First-principles data

bare Mo(110) against amorphous Si3N4 having 4.3 NH2 and 4.3 NH sites per nm², initial uptake of tricarbonyl(cycloheptatriene)molybdenum after the inhibitor pyridine (100 Pa; a layer with a one-molecule gap in each cell wherever it stays), precursor at 10 Pa / transition-state theory on rev-vdW-DF2//r2SCAN+rVV10 (no better than guessing on published processes) (remark: this method missed its lab check on sticking probabilities; first steps on ideal surfaces, not a film's selectivity; one patch of a glass that a learned potential made; the slab has a lower form; this approach missed its lab check on selectivity; uptake on Mo(110) is rough) / log10 of the relative uptake rate on Mo(110) versus Si3N4 at 150 °C -2.7 / log10 of the relative uptake rate on Mo(110) versus Si3N4 at 250 °C -2.5 / log10 of the relative uptake rate on Mo(110) versus Si3N4 at 350 °C -2.4